DFT results

Calculations on monoclinic CsCuAlF6 (C2, monoclinic) with r²SCAN+rVV10 yield a magnetization M of 0.11 μB/atom. Calculations on trigonal Pb5Si2C (P3m1, trigonal) with DFT (PBEsol) (remark: doubtful) yield a DOS near EF (about ±0.2 eV) of 0.404 states/eV per atom. With PBEsol+U+D4, we obtain for hexagonal BaCaOS (P63mc, hexagonal) (remark: doubtful) a directional harmonic mean hole mass ⟨1/mh*⟩⁻¹ of 2.395 m_e. Calculations on tetragonal AgCuBi (I4mm, tetragonal) (with the lattice vectors of AgCuIn) with LDA (VWN) yield a DOS near EF (about ±0.2 eV) of 0.319 states/eV per atom and an average Fermi velocity of 10.06 10⁵ m/s. Calculations on rhombohedral YInS3 (R3c, rhombohedral) with DFT (LDA) yield an electron effective mass m* of 0.39 m_e. Calculations on tetragonal Cd2GeO4 (I-42m, tetragonal) with evGW0@r²SCAN yield a calculated minimum direct band gap of 3.520 eV. Calculations on Ca3Cd2As4 (C2/m) with GAM yield a V/N of 25.7 Å³ per atom. With DFT (r2SCAN), we obtain for rhombohedral Ga7N2P5 (R3m, rhombohedral) a lowest zone-center optical phonon frequency (negative if imaginary) of 48.16 cm-1. Calculations on tetragonal Li2AlBSe4 (I-4, tetragonal) with DFT (r2SCAN) yield a lowest zone-center optical phonon frequency (negative if imaginary) of 84.78 cm-1, an ε∞ (isotropic average) of 5.108, a static refractive index n(0) averaged over directions of 2.260 and a signed birefringence (nε − nω) of 0.049. Calculations on tetragonal B2PAs (P-4m2, tetragonal) (biaxial ε∥ = +0.75%, (100) plane) with GLLB-SC yield a calculated VBM–CBM gap of 1.53 eV. With DFT (PBEsol), we obtain for monoclinic ordered Hg0.5Zn0.5SnS2 (C2/m, monoclinic) (remark: doubtful: the gap is so narrow that the bands may be inverted) a directional harmonic mean hole mass ⟨1/mh*⟩⁻¹ of 0.287 m_e. Calculations on monoclinic La2PdZn2 (C2/m, monoclinic) with AM05 yield a DOS near EF (about ±0.4 eV) of 0.684 states/eV per atom. Calculations on trigonal Cd3STe2 (P-3m1, trigonal) with DFT (r2SCAN) yield a calculated VBM–CBM gap of 0.00 eV. Calculations on tetragonal ordered Mg0.4Zn0.6O (I-4m2, tetragonal) with DD-r²SCANH yield a calculated minimum direct band gap of 4.107 eV. Measurements on Mg0.4Zn0.6O (alloy, wurtzite, P63mc) find an optical gap of 4.35 eV (film, 298 K, direct-gap plot, excitonic edge, barrier layer, optical transmittance). Calculations on WC-type ZrTe (-1.5% uniaxial strain parallel to [11-20]) with DFT (r2SCAN) yield an average lateral strain of 0.419 %. Calculations on triclinic ordered AgAlSeTe0.5S0.5 (P1, triclinic) with DFT (r2SCAN) (remark: without LO-TO splitting) yield a highest Γ-point phonon frequency of 410 cm-1. Calculations on hexagonal V2PdN (P63/mmc, hexagonal) with MS2 yield an E_form of -0.76 eV/atom. With PET-OMat-S (machine-learned potential), we obtain for tetragonal Mo3Cu2Al (P4/mmm, tetragonal) a C44 of 106.9 GPa, a ν_VRH of 0.389, a vL (polycrystal) of 5.428 km s⁻¹, a polycrystalline transverse sound velocity of 2.312 km s⁻¹ and a Debye temperature from elastic wave velocities of 320.7 K. With DFT (r2SCAN), we obtain for wurtzite MgSe (P63mc) (+2% biaxial strain in the (0001) plane) a lowest zone-center optical phonon frequency (negative if imaginary) of 64.05 cm-1, an ε∞ (isotropic average) of 4.242, a static refractive index n(0) averaged over directions of 2.060 and a signed birefringence (nε − nω) of 0.024. Measurements on unstrained MgSe (rock salt, Fm-3m) find an electronic permittivity of 5.9 and a refractive index of 2.44 (at 589 nm). With MACE-MPA-0 (machine-learned potential), we obtain for tetragonal Sc3Rh2Ag (P4/mmm, tetragonal) a B0 of 99 GPa. With hybrid DFT (HSE06), we obtain for rhombohedral V4Mo (R-3m, rhombohedral) (at 12 GPa) (remark: doubtful: the k-mesh, or the interpolation on it, may be too coarse; without LO-TO splitting) a highest Γ-point phonon frequency of 293 cm-1. With DFT (r2SCAN), we obtain for tetragonal Ru2NiAl2 (I4mm, tetragonal) a DOS near EF (about ±0.4 eV) of 1.011 states/eV per atom. With DFT (r2SCAN), we obtain for Ca2Cu4Te3Se (Cm) an electron effective mass m* of 0.21 m_e. With hybrid DFT (HSE06), we obtain for tetragonal Au2AgZn (P4/mmm, tetragonal) (at 4 GPa) a V/N of 16.2 Å³ per atom.